Computed values

Compound  System  Functional  Smallest bond length between N of the adsorbate and Mo of the surface [Å]  Intramolecular N–H bond length of the adsorbed species [Å]
NH2 on CO-precovered Mo(110) (12.5 CO/nm²)  supercell area of 1.12 nm²  rev-vdW-DF2  2.09  1.03